DFT (PBEsol) run on Bi4P3Se [Pm] finished: lattice constant b = 3.968 Å, density = 8.225 g/cm³, mean distance to the nearest neighbour = 2.773 Å, mean distance from Bi to its 6 nearest neighbours = 2.953 Å
r²SCAN+D3(BJ) run on ordered TiBr0.5I2.5 [Amm2, orthorhombic], Se_I (site 2 of 3), 1 out of 20 (remark: doubtful) finished: lattice constant b = 12.38 Å, lattice constant c = 7.014 Å, mean distance from the doped site to its 2 nearest neighbours = 2.412 Å
r²SCAN+D3(BJ) run on silver(I) tricyanomethanide (AgC4N3) [Ima2, orthorhombic], Hg_Ag, 1 out of 4 (remark: doubtful) finished: lattice constant b = 9.979 Å
DFT (r2SCAN) run on CoNi3Al4 [Pmmm, orthorhombic], Li_Ni (site 2 of 2), 1 out of 12 finished: lattice constant b = 4.035 Å, lattice constant c = 8.084 Å, mean distance from the doped site to its 8 nearest neighbours = 2.522 Å